Relaxed structures from a DFT study of the reaction O-H* + Al(acac)3 → O-Al(acac)2* + Hacac (first ligand exchange) on hydroxylated α-Al2O3(0001), with 15.3 bridging OH per nm²

They can include metastable forms, forms that only their symmetry keeps from distorting, and reference structures, such as a clean host or a free molecule. Many lattices were held, and may come from another functional. Learned potentials proposed many of the starting structures, and made any amorphous part.

A slab (50 Al, 10 C, 34 H and 88 O atoms), relaxed in r2SCAN+rVV10 with the first 35 atoms held:
182
Lattice="12.5758 0 0 -6.2879 10.891 0 0 0 27.5" pbc="T T F"
Al 0.001 0 6
Al 8.085 1.556 6
Al 3.594 3.112 6
Al -0.897 4.668 6
Al 7.187 6.224 6
Al 2.696 7.78 6
Al -1.796 9.335 6
O 11.002 0.59 6.137
O 1.299 1.069 6.137
O 3.871 1.453 6.137
O 6.511 2.146 6.137
O 9.383 2.625 6.137
O -0.621 3.009 6.137
O 2.019 3.702 6.137
O 4.892 4.181 6.137
O 7.464 4.565 6.137
O -2.472 5.258 6.137
O 0.401 5.737 6.137
O 2.972 6.121 6.137
O 5.612 6.814 6.137
O -4.091 7.293 6.137
O -1.519 7.677 6.137
O 1.121 8.369 6.137
O 3.994 8.848 6.137
O 6.565 9.233 6.137
O -3.37 9.925 6.137
O -0.498 10.404 6.137
O 2.074 10.789 6.137
Al 5.391 1.038 7.002
Al 0.899 2.594 7.002
Al 8.984 4.149 7.002
Al 4.492 5.705 7.002
Al 0.001 7.261 7.002
Al -4.491 8.817 7.002
Al 3.594 10.373 7.002
Al 2.696 0.52 7.28
Al 10.78 2.075 7.279
Al 6.288 3.631 7.278
Al 1.799 5.186 7.282
Al -2.694 6.742 7.277
Al 5.389 8.299 7.279
Al 0.9 9.854 7.278
O 4.277 0.066 8.278
O 6.789 0.559 8.276
O 9.599 0.931 8.278
O -0.217 1.622 8.278
O 2.295 2.118 8.285
O 5.108 2.489 8.279
O 7.869 3.179 8.277
O 10.381 3.672 8.275
O 0.619 4.041 8.281
O 3.376 4.73 8.282
O 5.886 5.224 8.276
O 8.699 5.601 8.273
O -1.113 6.29 8.279
O 1.398 6.78 8.278
O 4.204 7.152 8.28
O 6.971 7.848 8.276
O -3.091 8.339 8.275
O -0.28 8.711 8.275
O 2.479 9.402 8.277
O 4.991 9.894 8.277
O -4.774 10.268 8.279
Al 8.087 1.555 9.147
Al -0.894 4.666 9.148
Al 7.183 6.222 9.14
Al -1.789 9.333 9.143
Al -0.001 0.002 9.151
Al 3.597 3.111 9.162
Al 2.693 7.777 9.154
Al 5.389 1.043 9.606
Al 0.898 2.6 9.613
Al 8.979 4.152 9.601
Al 4.482 5.704 9.612
Al 0.007 7.251 9.61
Al -4.495 8.82 9.602
Al 3.59 10.368 9.605
O 8.364 0.123 10.463
O 11.182 0.473 10.469
O 1.104 0.962 10.461
O 3.867 1.678 10.454
O 6.699 2.034 10.46
O 9.196 2.521 10.458
O -0.632 3.226 10.455
O 2.205 3.596 10.498
O 4.692 4.078 10.473
O 7.463 4.792 10.452
O -2.292 5.148 10.457
O 0.208 5.618 10.463
O 2.963 6.318 10.477
O 5.803 6.707 10.451
O 8.309 7.19 10.453
O -1.511 7.905 10.461
O 1.308 8.259 10.457
O 3.801 8.736 10.453
O 6.562 9.456 10.461
O -3.183 9.812 10.46
O -0.679 10.305 10.464
Al 2.693 0.52 11.362
Al 10.775 2.069 11.374
Al 6.287 3.639 11.386
Al 1.792 5.17 11.447
Al -2.686 6.748 11.373
Al 5.382 8.291 11.389
Al 0.911 9.845 11.374
Al 12.55 0.002 11.723
Al 8.059 1.585 11.711
Al 3.575 3.151 11.745
Al -0.937 4.69 11.706
Al 7.19 6.249 11.697
Al 2.694 7.769 11.72
Al -1.814 9.36 11.706
O 5.136 2.641 12.532
O 6.028 5.147 12.542
O 1.506 6.676 12.549
O 6.971 0.433 12.637
H 4.809 0.632 12.594
O 9.599 1.113 12.577
O -0.416 1.541 12.619
O 2.441 1.975 12.587
H 0.339 2.158 12.586
O 7.655 3.104 12.619
O 10.519 3.552 12.602
H 8.396 3.734 12.649
O 0.574 4.208 12.572
O 8.721 5.768 12.551
O -1.325 6.216 12.619
H 4.451 6.41 12.592
H -0.552 6.81 12.625
O 4.234 7.358 12.594
O 6.796 7.777 12.6
O -2.929 8.228 12.61
H 7.542 8.404 12.598
O -0.279 8.905 12.59
O 2.291 9.308 12.614
O 5.115 9.771 12.585
H 3.07 9.895 12.631
O -4.765 10.425 12.559
O -2.215 10.884 12.618
O 3.151 4.593 12.774
H 7.485 0.116 13.387
H 2.799 1.632 13.41
H -1.635 3.288 13.424
H -2.487 7.91 13.403
H -0.199 9.322 13.45
H 5.374 9.392 13.429
H 9.722 1.47 13.458
H 5.324 2.825 13.456
H 0.706 4.365 13.51
H 6.178 4.95 13.47
H 8.892 6.013 13.461
H 1.657 6.525 13.49
H -4.586 10.676 13.466
Al 3.3 4.629 14.504
H 6.932 7.252 14.701
H 1.707 8.773 14.705
H 5.469 0.827 14.839
H -0.303 1.844 14.787
O 4.898 5.427 15.047
O 4.221 3.097 15.088
O 1.724 3.796 15.142
O 2.419 6.166 15.086
C 3.836 1.966 15.552
C 1.487 2.617 15.567
C 5.164 6.567 15.561
C 2.847 7.274 15.586
C 6.609 6.901 15.695
C 1.83 8.354 15.716
C 4.918 0.962 15.777
C 2.499 1.676 15.812
C 0.055 2.244 15.751
C 4.178 7.49 15.916
H -0.534 3.128 16.003
H 7.181 6.006 15.952
H 0.874 7.937 16.04
H 4.528 0.001 16.111
H 2.232 0.702 16.203
H 4.47 8.441 16.341
H 6.786 7.692 16.425
H 2.155 9.148 16.388
H 5.622 1.356 16.517
H -0.072 1.471 16.51

A slab (50 Al, 10 C, 34 H and 88 O atoms), relaxed in r2SCAN+rVV10 with the first 35 atoms held:
182
Lattice="12.5758 0 0 -6.2879 10.891 0 0 0 27.5" pbc="T T F"
Al 0.001 0 6
Al 8.085 1.556 6
Al 3.594 3.112 6
Al -0.897 4.668 6
Al 7.187 6.224 6
Al 2.696 7.78 6
Al -1.796 9.335 6
O 11.002 0.59 6.137
O 1.299 1.069 6.137
O 3.871 1.453 6.137
O 6.511 2.146 6.137
O 9.383 2.625 6.137
O -0.621 3.009 6.137
O 2.019 3.702 6.137
O 4.892 4.181 6.137
O 7.464 4.565 6.137
O -2.472 5.258 6.137
O 0.401 5.737 6.137
O 2.972 6.121 6.137
O 5.612 6.814 6.137
O -4.091 7.293 6.137
O -1.519 7.677 6.137
O 1.121 8.369 6.137
O 3.994 8.848 6.137
O 6.565 9.233 6.137
O -3.37 9.925 6.137
O -0.498 10.404 6.137
O 2.074 10.789 6.137
Al 5.391 1.038 7.002
Al 0.899 2.594 7.002
Al 8.984 4.149 7.002
Al 4.492 5.705 7.002
Al 0.001 7.261 7.002
Al -4.491 8.817 7.002
Al 3.594 10.373 7.002
Al 2.696 0.519 7.279
Al 10.78 2.076 7.279
Al 6.289 3.631 7.28
Al 1.798 5.187 7.281
Al -2.694 6.741 7.279
Al 5.39 8.297 7.278
Al 0.899 9.855 7.278
O 4.275 0.067 8.279
O 6.787 0.559 8.276
O 9.599 0.932 8.277
O -0.216 1.623 8.277
O 2.293 2.119 8.285
O 5.106 2.488 8.28
O 7.871 3.177 8.278
O 10.385 3.671 8.279
O 0.617 4.042 8.282
O 3.375 4.733 8.279
O 5.887 5.222 8.276
O 8.701 5.598 8.279
O -1.114 6.291 8.281
O 1.397 6.782 8.276
O 4.205 7.153 8.275
O 6.974 7.844 8.276
O -3.092 8.337 8.276
O -0.283 8.712 8.276
O 2.48 9.403 8.275
O 4.992 9.894 8.274
O -4.773 10.267 8.277
Al 0.001 0.001 9.14
Al 8.085 1.555 9.148
Al 2.693 7.778 9.148
Al -1.791 9.333 9.148
Al 3.596 3.115 9.153
Al -0.894 4.67 9.155
Al 7.185 6.216 9.152
Al 5.386 1.044 9.61
Al 0.902 2.602 9.608
Al 8.983 4.148 9.609
Al 4.483 5.706 9.608
Al 0.003 7.259 9.612
Al -4.491 8.807 9.601
Al 3.589 10.37 9.602
O 5.803 6.705 10.442
O 3.808 8.739 10.449
O 8.365 0.124 10.459
O 11.184 0.471 10.465
O 1.1 0.959 10.462
O 3.851 1.678 10.454
O 6.698 2.034 10.462
O 9.206 2.519 10.463
O -0.613 3.218 10.472
O 2.199 3.609 10.497
O 4.689 4.077 10.466
O 7.464 4.779 10.462
O -2.281 5.135 10.469
O 0.215 5.629 10.467
O 2.966 6.337 10.466
O 8.302 7.18 10.463
O -1.516 7.904 10.464
O 1.308 8.271 10.45
O 6.561 9.447 10.452
O -3.186 9.808 10.456
O -0.687 10.306 10.466
Al 2.687 0.51 11.361
Al 10.786 2.069 11.384
Al 6.279 3.627 11.413
Al 1.816 5.212 11.449
Al -2.691 6.735 11.378
Al 5.393 8.281 11.372
Al 0.903 9.856 11.38
Al 8.07 1.581 11.708
Al 3.576 3.144 11.718
Al -0.895 4.678 11.72
Al 7.167 6.213 11.722
Al 2.687 7.804 11.71
Al -1.82 9.365 11.715
Al 6.251 10.863 11.702
O 5.104 2.608 12.531
O 4.236 7.321 12.512
O -4.77 10.416 12.541
O 4.04 0 12.615
O 6.963 0.443 12.618
H 4.77 0.647 12.649
O 9.612 1.112 12.574
O -0.418 1.482 12.65
H 0.443 1.925 12.615
O 2.364 2.008 12.567
O 7.665 3.098 12.613
O -1.997 3.54 12.63
O 6.031 5.101 12.592
H 5.126 5.455 12.559
O 8.715 5.75 12.557
O -1.306 6.222 12.605
O 1.534 6.709 12.552
H -0.548 6.835 12.571
O 6.78 7.757 12.612
O -2.941 8.223 12.608
H 7.545 8.36 12.602
O -0.284 8.902 12.58
O 2.281 9.324 12.618
O 5.122 9.757 12.588
H 3.041 9.932 12.638
H 8.382 3.755 12.652
O 0.627 4.329 12.651
H 1.03 3.461 12.764
O 3.182 4.581 12.757
H 7.414 0.13 13.409
H 5.23 2.873 13.449
H -1.54 3.277 13.435
H -2.524 7.921 13.42
H 5.462 9.456 13.433
H 9.746 1.451 13.46
H 2.675 1.801 13.456
H 8.822 5.988 13.478
H 1.607 6.536 13.497
H 4.298 7.386 13.468
H -0.139 9.239 13.466
H -4.528 10.585 13.451
Al 3.24 4.643 14.497
H 7.267 2.751 14.741
H -0.869 6.446 14.759
H 6.278 8.046 14.828
H 0.362 1.12 14.898
O 4.165 6.196 15.024
O 2.364 3.089 15.124
O 4.742 3.676 15.055
O 1.77 5.622 15.112
C 1.205 2.906 15.633
C 5.851 4.016 15.602
C 0.637 5.267 15.595
C 5.299 6.371 15.594
C 6.858 2.93 15.749
C -0.381 6.345 15.741
C 0.793 1.484 15.842
C 5.743 7.788 15.755
C 0.329 3.949 15.929
H 4.882 8.449 15.87
C 6.136 5.326 15.977
H 0.102 7.293 15.987
H 1.663 0.873 16.092
H 6.374 2.01 16.086
H 7.67 3.208 16.422
H -0.637 3.725 16.361
H 7.084 5.551 16.446
H -1.14 6.094 16.483
H 0.03 1.389 16.616
H 6.433 7.908 16.592

A slab (50 Al, 10 C, 34 H and 88 O atoms), relaxed in r2SCAN+rVV10 with the first 35 atoms held:
182
Lattice="12.5758 0 0 -6.2879 10.891 0 0 0 27.5" pbc="T T F"
Al 0.001 0 6
Al 8.085 1.556 6
Al 3.594 3.112 6
Al -0.897 4.668 6
Al 7.187 6.224 6
Al 2.696 7.78 6
Al -1.796 9.335 6
O 11.002 0.59 6.137
O 1.299 1.069 6.137
O 3.871 1.453 6.137
O 6.511 2.146 6.137
O 9.383 2.625 6.137
O -0.621 3.009 6.137
O 2.019 3.702 6.137
O 4.892 4.181 6.137
O 7.464 4.565 6.137
O -2.472 5.258 6.137
O 0.401 5.737 6.137
O 2.972 6.121 6.137
O 5.612 6.814 6.137
O -4.091 7.293 6.137
O -1.519 7.677 6.137
O 1.121 8.369 6.137
O 3.994 8.848 6.137
O 6.565 9.233 6.137
O -3.37 9.925 6.137
O -0.498 10.404 6.137
O 2.074 10.788 6.137
Al 5.39 1.038 7.002
Al 0.899 2.594 7.002
Al 8.984 4.149 7.002
Al 4.492 5.705 7.002
Al 0.001 7.261 7.002
Al -4.49 8.817 7.002
Al 3.594 10.373 7.002
Al 2.695 0.516 7.28
Al 10.778 2.073 7.281
Al 6.291 3.63 7.279
Al 1.797 5.191 7.275
Al -2.696 6.744 7.278
Al 5.39 8.297 7.279
Al 0.9 9.855 7.281
O 4.273 0.07 8.284
O 6.786 0.559 8.28
O 9.6 0.932 8.28
O -0.216 1.622 8.286
O 2.293 2.116 8.283
O 5.107 2.486 8.279
O 7.872 3.175 8.282
O 10.385 3.665 8.281
O 0.612 4.041 8.281
O 3.377 4.729 8.269
O 5.892 5.222 8.274
O 8.703 5.595 8.28
O -1.119 6.293 8.274
O 1.396 6.785 8.275
O 4.213 7.157 8.266
O 6.977 7.845 8.276
O -3.094 8.34 8.275
O -0.287 8.716 8.277
O 2.479 9.404 8.278
O 4.991 9.894 8.278
O -4.775 10.269 8.281
Al 3.598 3.114 9.136
Al -0.907 4.672 9.143
Al 8.088 1.551 9.158
Al 7.195 6.22 9.154
Al 2.704 7.786 9.16
Al -1.801 9.336 9.155
Al 6.285 10.883 9.154
Al 5.39 1.038 9.614
Al 0.892 2.585 9.599
Al 8.977 4.142 9.619
Al 4.514 5.707 9.591
Al -0.009 7.284 9.599
Al -4.495 8.808 9.609
Al 3.588 10.364 9.617
O 0.194 5.628 10.428
O 2.99 6.344 10.404
O 5.812 6.703 10.438
O 8.361 0.123 10.465
O 11.185 0.471 10.477
O 1.101 0.96 10.476
O 3.849 1.681 10.465
O 6.691 2.035 10.47
O 9.208 2.517 10.474
O -0.598 3.223 10.499
O 2.192 3.61 10.468
O 4.689 4.072 10.458
O 7.459 4.781 10.465
O -2.281 5.13 10.47
O 8.308 7.181 10.465
O -1.527 7.905 10.456
O 1.306 8.254 10.46
O 3.798 8.735 10.466
O 6.556 9.444 10.46
O -3.188 9.81 10.464
O -0.69 10.299 10.47
Al 1.795 5.269 11.237
Al 2.683 0.508 11.372
Al 10.787 2.063 11.411
Al 6.284 3.62 11.424
Al -2.683 6.738 11.385
Al 5.373 8.264 11.389
Al 0.906 9.85 11.392
Al 8.065 1.577 11.728
Al 3.588 3.129 11.692
Al -0.896 4.68 11.718
Al 7.166 6.223 11.722
Al -1.814 9.369 11.73
Al 6.242 10.847 11.722
Al 2.64 7.764 11.773
O 6.002 5.117 12.542
O 4.223 7.3 12.518
O -4.764 10.438 12.547
O 4.036 0.014 12.618
O 6.931 0.443 12.593
O 9.609 1.109 12.581
O 2.356 2.071 12.584
O 5.079 2.666 12.588
O 7.657 3.088 12.627
H 1.069 3.41 12.641
O -1.967 3.543 12.642
O 0.715 4.318 12.65
O 3.183 4.66 12.649
H 3.974 5.245 12.646
O 8.718 5.759 12.562
O -1.291 6.207 12.595
O 1.604 6.567 12.58
H -0.523 6.808 12.634
O 6.769 7.747 12.62
O -2.93 8.223 12.619
H 7.529 8.354 12.626
O -0.274 8.877 12.553
O 2.255 9.308 12.636
O 5.12 9.736 12.604
H 4.782 0.64 12.669
O -0.431 1.459 12.675
H 0.436 1.884 12.707
H 8.373 3.743 12.678
H 3.029 9.897 12.67
H 7.274 0.167 13.447
H -2.509 7.934 13.434
H 5.457 9.407 13.441
H 9.744 1.4 13.484
H 2.689 1.888 13.471
H 5.203 2.981 13.498
H -1.57 3.301 13.486
H 5.995 4.923 13.49
H 8.809 6.03 13.477
H 4.327 7.274 13.472
H -0.026 8.976 13.473
H -4.505 10.519 13.464
Al 1.878 5.395 13.908
O 1.942 3.779 14.93
O 3.163 6.219 14.918
H 0.781 1.173 15.042
O 5.157 4.168 14.952
O 0.435 5.973 14.963
H -2.206 6.216 14.987
C 0.951 3.225 15.508
C -0.441 5.239 15.523
C -0.263 3.872 15.77
C 1.12 1.785 15.888
C -1.712 5.923 15.919
H 2.173 1.57 16.08
C 5.147 4.404 16.171
C 3.452 6.254 16.177
H -1.048 3.324 16.277
H 6.887 3.212 16.533
H -2.377 5.288 16.504
H -1.483 6.838 16.47
H 2.84 8.265 16.468
H 0.515 1.512 16.754
C 4.373 5.433 16.798
H 1.653 7.077 16.964
C 2.724 7.301 16.972
C 5.995 3.532 17.075
H 5.424 2.632 17.329
H 4.514 5.575 17.863
H 6.269 4.028 18.007
H 3.076 7.372 18.001

A slab (50 Al, 10 C, 34 H and 88 O atoms), relaxed in r2SCAN+rVV10 with the first 35 atoms held:
182
Lattice="12.5758 0 0 -6.2879 10.891 0 0 0 27.5" pbc="T T F"
Al 0.001 0 6
Al 8.085 1.556 6
Al 3.594 3.112 6
Al -0.897 4.668 6
Al 7.187 6.224 6
Al 2.696 7.78 6
Al -1.796 9.335 6
O 11.002 0.59 6.137
O 1.299 1.069 6.137
O 3.871 1.453 6.137
O 6.511 2.146 6.137
O 9.383 2.625 6.137
O -0.621 3.009 6.137
O 2.019 3.702 6.137
O 4.892 4.181 6.137
O 7.464 4.565 6.137
O -2.472 5.258 6.137
O 0.401 5.737 6.137
O 2.972 6.121 6.137
O 5.612 6.814 6.137
O -4.091 7.293 6.137
O -1.519 7.677 6.137
O 1.121 8.369 6.137
O 3.994 8.848 6.137
O 6.565 9.233 6.137
O -3.37 9.925 6.137
O -0.498 10.404 6.137
O 2.074 10.789 6.137
Al 5.391 1.038 7.002
Al 0.899 2.594 7.002
Al 8.984 4.149 7.002
Al 4.492 5.705 7.002
Al 0.001 7.261 7.002
Al -4.491 8.817 7.002
Al 3.594 10.373 7.002
Al 2.697 0.519 7.278
Al 10.781 2.074 7.278
Al 6.288 3.631 7.279
Al 1.798 5.188 7.281
Al -2.694 6.742 7.278
Al 5.39 8.298 7.28
Al 0.898 9.855 7.279
O 4.275 0.067 8.277
O 6.788 0.561 8.274
O 9.603 0.933 8.275
O -0.213 1.621 8.28
O 2.296 2.116 8.278
O 5.105 2.489 8.276
O 7.87 3.178 8.277
O 10.381 3.67 8.274
O 0.616 4.045 8.279
O 3.373 4.738 8.283
O 5.887 5.226 8.274
O 8.7 5.599 8.276
O -1.112 6.287 8.279
O 1.398 6.782 8.281
O 4.203 7.152 8.284
O 6.971 7.846 8.279
O -3.091 8.336 8.277
O -0.282 8.709 8.276
O 2.478 9.402 8.279
O 4.994 9.894 8.275
O -4.769 10.266 8.279
Al 8.088 1.555 9.147
Al -0.896 4.665 9.143
Al 7.184 6.22 9.146
Al -1.792 9.334 9.149
Al -6.28 10.888 9.149
Al 3.592 3.115 9.15
Al 2.691 7.782 9.161
Al 5.387 1.04 9.603
Al 0.903 2.594 9.61
Al 8.977 4.148 9.602
Al 4.477 5.71 9.615
Al 0.003 7.257 9.608
Al -4.485 8.814 9.607
Al 3.594 10.369 9.602
O 8.365 0.136 10.444
O 3.814 8.738 10.45
O -0.685 10.297 10.447
O 11.191 0.469 10.469
O 1.121 0.96 10.467
O 3.87 1.676 10.46
O 6.694 2.04 10.46
O 9.195 2.522 10.46
O -0.628 3.222 10.451
O 2.196 3.592 10.475
O 4.702 4.077 10.456
O 7.461 4.788 10.456
O -2.288 5.138 10.458
O 0.211 5.639 10.486
O 2.952 6.346 10.49
O 5.8 6.7 10.459
O 8.301 7.183 10.461
O -1.517 7.882 10.46
O 1.302 8.256 10.471
O 6.572 9.456 10.459
O -3.175 9.799 10.469
Al 2.717 0.503 11.386
Al 10.776 2.056 11.374
Al 6.284 3.63 11.373
Al 1.787 5.204 11.446
Al -2.692 6.73 11.377
Al 5.394 8.3 11.378
Al 0.907 9.883 11.368
Al -0.004 0.015 11.718
Al 8.058 1.58 11.719
Al 3.563 3.13 11.708
Al -0.934 4.649 11.696
Al 7.162 6.245 11.712
Al 2.682 7.794 11.738
Al -1.778 9.326 11.718
O 4.247 7.339 12.54
O 6.914 0.465 12.57
H 4.866 0.563 12.64
O 9.602 1.099 12.565
O -0.406 1.542 12.621
O 2.464 1.984 12.62
H 0.343 2.165 12.597
O 5.107 2.667 12.563
O 7.664 3.104 12.627
O 10.522 3.523 12.597
H 8.418 3.721 12.631
O 0.602 4.225 12.561
O 3.17 4.647 12.609
O 6.047 5.107 12.608
H 3.913 5.276 12.639
O 8.701 5.759 12.557
O 6.778 7.768 12.621
O -2.904 8.199 12.611
H 7.536 8.379 12.639
O -0.23 8.968 12.6
O 2.299 9.365 12.552
O 5.162 9.783 12.612
H 3.055 9.975 12.572
O -4.75 10.427 12.568
O -2.193 10.856 12.619
O -1.365 6.131 12.655
H 0.202 8.109 12.711
H -0.542 6.614 12.787
O 1.599 6.73 12.778
H 7.162 0.078 13.416
H 2.909 1.702 13.426
H -1.634 3.262 13.422
H 6.502 4.784 13.392
H -2.49 7.903 13.428
H 5.569 9.434 13.411
H 9.72 1.444 13.451
H 5.247 2.975 13.459
H 0.681 4.525 13.475
H 8.883 6.031 13.457
H 4.416 7.479 13.475
H -4.597 10.716 13.468
Al 1.894 6.697 14.52
H 3.904 10.548 14.645
H 0.518 2.444 14.783
H -1.78 9.544 14.786
O 3.591 6.028 15.034
O 1.183 5.068 15.108
O 2.765 8.242 15.083
O 0.291 7.427 15.154
H 5.977 5.607 15.372
C 2.311 9.39 15.413
C 0.003 8.632 15.467
H 5.822 3.833 15.604
C 1.728 3.995 15.569
C 3.964 4.935 15.552
C 0.961 9.639 15.631
C 3.342 10.458 15.581
H -2.031 8.044 15.732
C -1.444 8.96 15.654
C 0.805 2.839 15.767
C 3.083 3.887 15.849
H 9.193 0.529 15.852
C 5.424 4.814 15.877
H 0.636 10.632 15.919
H 1.271 2.037 16.341
H 3.469 2.971 16.278
H -0.108 3.175 16.264
H 4.05 10.15 16.356
H -1.597 9.576 16.543
H 5.562 4.923 16.958
